rhombohedral HgSc4As4Se (R3m)
functional: mBEEF
remark: doubtful: it includes the strain energy of another functional's geometry
formation energy: -0.91 eV per atom

TiPt2Al (Fm-3m)
functional: PET-OMAD-S (machine-learned potential)
formation energy: -0.92 eV per atom